{"formula": "wurtzite AlN with B on 16.7% of the cation sites", "case": "(0001) film at +2% biaxial strain, one quasi-random Al40B8N48 cell, uniform polarization reversal through the layered hexagonal structure", "xc": "PBEsol", "½ΔP on switching, c-axis component [μC/cm2]": 133.0}
{"formula": "wurtzite GaN with Sc on 50% of the cation sites", "case": "(0001) film at 0% biaxial strain, one quasi-random Ga24Sc24N48 cell, uniform polarization reversal through the layered hexagonal structure", "xc": "PBEsol", "½ΔP on switching, c-axis component [μC/cm2]": 101.0}
{"formula": "wurtzite AlN with Sc on 50% of the cation sites", "case": "(0001) film at -2% biaxial strain, one quasi-random Al24Sc24N48 cell, uniform polarization reversal through the layered hexagonal structure", "xc": "r2SCAN+rVV10", "½ΔP on switching, c-axis component [μC/cm2]": 101.8, "mean anion displacement relative to the cations [Å]": 0.999, "path-averaged Z* per anion [e]": -3.04}
{"formula": "wurtzite GaN with 16.7% B on the cation sublattice", "case": "unstressed, one Ga40B8N48 SQS, uniform polarity inversion across the flat-layer hexagonal state", "xc": "LDA", "½ΔP on switching, c-axis component [μC/cm2]": 145.6}
{"formula": "wurtzite Al0.67Sc0.33N with Y on 16.7% of the cation sites", "case": "stress-free, one quasi-random Al24Sc16Y8N48 cell, uniform polarization reversal through the layered hexagonal structure", "xc": "LDA", "½ΔP on switching, c-axis component [μC/cm2]": 84.2}
{"formula": "wurtzite Al0.75Sc0.25N with 8.33% Y on the cation sublattice", "case": "-1% biaxially strained (0001) film, disorder represented by a single Al32Sc12Y4N48 SQS, concerted polarization flip through the flat-layered hexagonal structure", "xc": "r2SCAN", "½ΔP on switching, c-axis component [μC/cm2]": 115.3}
{"formula": "wurtzite Al0.75Sc0.25N with 2.08% Y on the cation sublattice", "case": "unstressed, one Al35Sc12YN48 SQS, uniform polarity inversion across the flat-layer hexagonal state", "xc": "r2SCAN+rVV10", "½ΔP on switching, c-axis component [μC/cm2]": 116.0, "mean anion displacement relative to the cations [Å]": 1.097, "path-averaged Z* per anion [e]": -3.00}
{"formula": "wurtzite AlN with B on 8.33% of the cation sites", "case": "(0001) film at +3% biaxial strain, one quasi-random Al44B4N48 cell, uniform polarization reversal through the layered hexagonal structure", "xc": "r2SCAN", "½ΔP on switching, c-axis component [μC/cm2]": 125.2}
{"formula": "orthorhombic Pca2₁ Hf0.5Zr0.5O2", "case": "(111) film, +2% biaxial strain, Hf16Zr16O64 SQS cell, homogeneous polarization switching with polar and spacer layers interchanged", "xc": "r2SCAN", "remark": "not checked against measurements", "½ΔP on switching, c-axis component [μC/cm2]": 46.0}
{"formula": "oxygen-deficient, yttrium-doped ZrO2 in the polar Pca21 structure (compensating vacancies on 1.56% of O sites, dopants on 6.25% of cation sites and filling adjacent cation layers one by one along the c axis)", "case": "zero stress, Zr30Y2O63 supercell, homogeneous polarization switching via the tetragonal phase", "xc": "LDA", "½ΔP on switching, c-axis component [μC/cm2]": 46.7}
{"formula": "Sc-doped wurtzite AlN (16.7% of cations replaced), dopants in full columns along [0001]", "case": "zero stress, Al40Sc8N48 supercell, homogeneous polarization switching via the layered hexagonal phase", "xc": "LDA", "½ΔP on switching, c-axis component [μC/cm2]": 123.0}
{"formula": "wurtzite Al0.75Sc0.25N with 16.7% Y on the cation sublattice", "case": "-2% biaxially strained (0001) film, disorder represented by a single Al28Sc12Y8N48 SQS, concerted polarization flip through the flat-layered hexagonal structure", "xc": "LDA", "½ΔP on switching, c-axis component [μC/cm2]": 112.2}